Compound & System & Theory & Remark & ΔEB(O 1s, initial state) with respect to the pristine-film O average [eV] & O 1s binding energy shift in the initial-state approximation, relative to the same atom without the defect [eV] \\
\hline
amorphous InGaZnO₄ & O atom (bonded to 3 Ga; 2.81 Å from the defect) at interstitial H (charge -1; as H on metal; nearest metals Ga at 1.6 Å, Zn at 1.8 Å, Ga at 2.9 Å, In at 3.0 Å and Ga at 3.2 Å) & DFT-r2SCAN & not checked against measurements; a learned potential made the glass; usually not the lowest form at this charge; without the cell's charged background, about 0.2 eV higher per unit of positive charge; with the core hole its sign may differ & 0.34 & -0.40 \\